Calculated properties

- LaGaN₂ [P2₁2₁2₁, #19]: an optimally tuned hybrid (PBE-based) optimally tuned α_SR 14.7 %, spread of the WF selected for tuning 2.41 Å²
- Zn₂AsI [I4̄2d, #122]: an optimally tuned hybrid (PBE-based) optimally tuned α_SR 30.7 %, spread of the WF selected for tuning 3.72 Å²